- GaInSe<sub>2</sub> (space group R3m): PBE+D3(BJ) hole conductivity effective mass (directional harmonic mean) 0.120 m_e
- PtPdSc<sub>2</sub>Sb<sub>2</sub> (space group P-4m2): DFT-PBEsol (remark: doubtful: the gap is so narrow that the bands may be inverted) hole conductivity effective mass (directional harmonic mean) 0.273 m_e
- MoZrLi<sub>2</sub>O<sub>6</sub> (space group R-3): DFT (LDA) hole conductivity effective mass (directional harmonic mean) 1.875 m_e, modulus of rigidity (Hill average) 81.80 GPa, Hill-averaged Young's modulus 206.6 GPa, C11 250.8 GPa, C12 61.51 GPa
- BiFe<sub>2</sub>Ta<sub>2</sub>Sb (space group P-4m2): DFT-PBEsol hole conductivity effective mass (directional harmonic mean) 0.905 m_e, mixing energy relative to TaFeSb and TaFeBi in the F-43m structure 4.936 meV per atom
- YSiGeTaO<sub>8</sub> (space group I-4): vdW-DF-C09 hole conductivity effective mass (directional harmonic mean) 1.553 m_e
- TaScO<sub>4</sub> (space group Cmc2<sub>1</sub>): DFT-PBEsol (remark: doubtful) hole conductivity effective mass (directional harmonic mean) 1.452 m_e
- Sb2SSeTe (space group P21/m), sheet, 2 layers: PBE+D3 hole conductivity effective mass (directional harmonic mean) 0.877 m_e
- MoW<sub>2</sub>S<sub>3</sub>Se<sub>3</sub> (space group Cm): PBE+D3(BJ) hole conductivity effective mass (directional harmonic mean) 0.788 m_e
- PtS2 (space group P-3m1), sheet, 1 layer: DFT-PBEsol (remark: doubtful) hole conductivity effective mass (directional harmonic mean) 1.339 m_e
- YScNb2O8 (space group P2): DFT-PBEsol hole conductivity effective mass (directional harmonic mean) 2.290 m_e
- SnGeBi4Te8 (space group Cm): DFT (LDA) (remark: doubtful: the gap is so narrow that the bands may be inverted) hole conductivity effective mass (directional harmonic mean) 0.168 m_e
- Al<sub>2</sub>Ga<sub>2</sub>P<sub>3</sub>As (space group Cm): DFT-PBEsol hole conductivity effective mass (directional harmonic mean) 0.209 m_e